{"formula": "CaZn2H3O3F3", "sg": "Cm", "xc": "WC", "remark": "doubtful: it includes the strain energy of another functional's geometry", "energy of mixing from CaHOF and ZnHOF in the R3m structure [meV/atom]": 2.116}